DFT results

excess chlorine atom in a-Ta$_{36}$Si$_{14}$N$_{50}$, in one cell, at the highest saddle of the easiest endless path, with nearby atoms Si 2.12, N 2.29, Ta 2.45, Ta 2.85, Ta 3.09 Å away, without zero-point energy by PBEsol on rescaled r2SCAN geometries (remark: not checked against measurements; the glass itself settled at a site, which makes this unsure; for H in metallic glasses such barriers are mostly above the measured ones; a learned potential made the glass) -> diffusion activation energy E$_{D}$ 3.84 eV
excess oxygen atom in a-Ta$_{4}$N$_{5}$, in one cell, at the highest saddle of the easiest endless path, with nearby atoms Ta 1.96, Ta 2.05, Ta 2.11, N 2.15 Å away, without zero-point energy by PBEsol on rescaled r2SCAN geometries (remark: not checked against measurements; a most stable site has a host atom moved to another place, and a lower one may have been missed; for H in metallic glasses such barriers are mostly above the measured ones; a learned potential made the glass) -> diffusion activation energy E$_{D}$ 3.11 eV